Simulation summary

When Nb2MnIn in P4/mmm, No. 123 is calculated with hybrid DFT (HSE06), the computed VBM–CBM gap is 0.00 eV.
We ran DFT-PBEsol on CdGeZn2O4 in P2/m and found that its strong optical absorption onset E_onset at 10 μm⁻¹ is 2.264 eV, its R(589 nm) is 26.70 %, its refractive index n (λ = 589 nm) is 3.080, its imaginary part of the refractive index at 589 nm is 0.401, its refractive index n (λ = 193 nm) is 1.892 and its imaginary part of the refractive index at 193 nm is 1.134.